First-principles data

Mg impurity at the bcc Mo Σ9 (114)[1-10] symmetric tilt GB, occupying Mo lattice sites, 2.37 solutes per nm²; r2SCAN + Landauer transport (remark: this method missed its lab check on pure metals' clean boundaries; may not be converged); specific resistance added to the clean boundary's 0.027 fΩ m²; specific resistance 0.917 fΩ m²; mean electron reflection probability 53.0 %; Landauer conductance per area 0.5775 ×10¹⁵ S/m²